crystal; symmetry; case; functional; remark; result
AlInZnZr; Pmmm, No. 47; neutral V_{In} defect, supercell of 32 atoms; DFT-r2SCAN; -; average DOS within approximately ±0.4 eV of the Fermi level 0.283 states/eV per atom
MoWZr2C4; P2/m, No. 10; -; DFT-PBEsol; -; average DOS within approximately ±0.4 eV of the Fermi level 0.310 states/eV per atom
ZnNi3La2Si4; P-4m2, No. 115; neutral Si_{Ni} defect (4-fold site), supercell of 30 atoms; optB88-vdW; -; average DOS within approximately ±0.4 eV of the Fermi level 0.360 states/eV per atom
Mg4RhAu2Ag; R-3m; Ca substituting for Mg (next to 3 Ag, 4 Au, 6 Mg and 1 Rh), 1 in 16; DFT-PBEsol; -; average DOS within approximately ±0.4 eV of the Fermi level 0.347 states/eV per atom
BiBa4Se2; I41/amd, No. 141; neutral V_{Bi} defect, supercell of 28 atoms; r2SCAN+SOC; doubtful: the average over energy may be far from the value at the Fermi level itself, and can even change the other way; average DOS within approximately ±0.4 eV of the Fermi level 0.795 states/eV per atom
Ti6ZrN7; I4/mmm, No. 139; C_{N} defect (site 1 of 4), doped with 14.3% carbon; DFT-PBEsol; -; average DOS within approximately ±0.4 eV of the Fermi level 0.374 states/eV per atom
AlV7; R-3m, No. 166; -; HSE12s; -; average DOS within approximately ±0.4 eV of the Fermi level 0.913 states/eV per atom
W3Mo5; Im-3m; neutral C interstitial, 32-atom cell; DFT-HSE06; -; average DOS within approximately ±0.4 eV of the Fermi level 0.448 states/eV per atom
PtGeSb; P21/c; -; DFT-r2SCAN; -; average DOS within approximately ±0.4 eV of the Fermi level 0.125 states/eV per atom
CaAu2Zn2Ga2; R-3m; -; DFT-r2SCAN; -; average DOS within approximately ±0.4 eV of the Fermi level 0.344 states/eV per atom
SnGe4Si; P1; As substituting for Sn (next to 2 Ge and 2 Si), 1 in 4; DFT-r2SCAN; -; average DOS within approximately ±0.4 eV of the Fermi level 0.155 states/eV per atom
dimanganese boride (Mn2B); I4/mcm, No. 140; Ag_{Mn} defect, 1 of 16 replaced; DFT-PBEsol; doubtful; "average DOS within approximately ±0.4 eV of the Fermi level 0.910 states/eV per atom; spin polarisation of the electronic states near the Fermi level 11.46 %; net spin magnetic moment per cell 5.235 μB; maximum site-projected spin moment 1.435 μB"
RuVNb4; Cmmm, No. 65; -; DFT-PBEsol; -; "average DOS within approximately ±0.4 eV of the Fermi level 0.853 states/eV per atom; E_mix (ref. Nb5Ru and V5Ru, both Cmmm) 40.32 meV/atom"
AlV3Zr2; R-3m, No. 166; Mo_{Zr} defect, doped with 25% molybdenum; DFT-HSE06; -; average DOS within approximately ±0.4 eV of the Fermi level 0.961 states/eV per atom
Hf5TiC6; P-3m1; -; TM; -; average DOS within approximately ±0.4 eV of the Fermi level 0.148 states/eV per atom
TiNbMo; P3m1; Mn substituting for Mo, 1 in 9; vdW-DF2; -; average DOS within approximately ±0.4 eV of the Fermi level 1.145 states/eV per atom
NiPt4RuGe4; Amm2, No. 38; neutral C_{i} defect, supercell of 30 atoms; vdW-DF2; -; average DOS within approximately ±0.4 eV of the Fermi level 0.461 states/eV per atom
VMo3Se4Te4; P3m1, No. 156; neutral v_{Mo} defect (site 1 of 3), supercell of 36 atoms; rVV10; doubtful: the moment doesn't fit the electron count, so bands are partly filled on this k-mesh; "average DOS within approximately ±0.4 eV of the Fermi level 0.431 states/eV per atom; spin polarisation of the electronic states near the Fermi level -6.46 %; net spin magnetic moment per cell 2.706 μB; maximum site-projected spin moment 0.882 μB"
Mo3TaS6Se2; P-6m2, No. 187; P_{S} defect (site 3 of 3), 1 of 18 replaced; DFT (LDA); -; average DOS within approximately ±0.4 eV of the Fermi level 0.305 states/eV per atom
Ir4Ni4Pd; I4/mmm; -; DFT-PBEsol; -; "average DOS within approximately ±0.4 eV of the Fermi level 1.476 states/eV per atom; spin polarisation of the electronic states near the Fermi level -6.76 %; maximum site-projected spin moment 0.338 μB; E_mix (ref. Ir4Ni5 and Ir4Pd5, both I4/mmm) 40.18 meV/atom"
pyrite-type ruthenia; -; -; DFT-r2SCAN; -; average DOS within approximately ±0.4 eV of the Fermi level 0.510 states/eV per atom
SrMg2Y; P4/mmm; -; DFT (LDA); -; average DOS within approximately ±0.4 eV of the Fermi level 0.993 states/eV per atom
Sr3Ag2Ga7; C2/m; neutral Ga vacancy (site 1 of 3), 36-atom cell; DFT-r2SCAN; -; average DOS within approximately ±0.4 eV of the Fermi level 0.391 states/eV per atom
IrNbRu3Cu3; P3m1, No. 156; -; OFR2; -; average DOS within approximately ±0.4 eV of the Fermi level 0.768 states/eV per atom